| Crystal | Symmetry | Theory | Result | lab value |
|---|---|---|---|---|
| LiGe | P2/m | r2SCAN | formation enthalpy -0.25 eV per atom | - |
| KLi2As | R-3m | r2SCAN+rVV10 | cell volume per atom 23.2 Å³/atom | - |
| PbFCl-type strontium fluoroiodide | - | r2SCAN | crystal density 4.66 g/cm3; formation energy ΔEcp relative to the most competing phases -47 meV/atom; energy of cohesion 4.45 eV per atom | - |
| BaSrScNbO6 | F-43m | HSE06 | net magnetization 0.00 μ_B/atom | - |
| Ca2MgMn2As2O2 | R-3m | r2SCAN | net magnetization 0.00 μ_B/atom | - |
| MgNiSi | Cmcm | r2SCAN | K0 132 GPa | - |
| rock-salt barium telluride | Fm-3m | r2SCAN | crystal density 4.99 g/cm3; formation energy ΔEcp relative to the most competing phases -311 meV/atom; energy of cohesion 4.27 eV per atom | density = 5.13 g/cm³ (298 K), cohesive energy = 707 kJ/mol, or 3.66 eV per atom (heats of formation) |
| GaAl4As5 | Cc | r2SCAN+rVV10 | cell volume per atom 22.7 Å³/atom | - |
| Y2GaAl5 | Amm2 | r2SCAN | crystal density 4.07 g/cm3; formation energy ΔEcp relative to the most competing phases 8 meV/atom; energy of cohesion 4.12 eV per atom; density of states at the Fermi level 0.31 per eV per atom | - |
| NaLi2YP2 | P-3m1 | r2SCAN | formation enthalpy -1.08 eV per atom | - |
| Cs3KPd | Pm-3m | PBE | formation enthalpy 0.07 eV per atom | - |
| Rb2AgMoF6 | Fm-3m | r2SCAN+U | calculated band gap Eg 3.12 eV | - |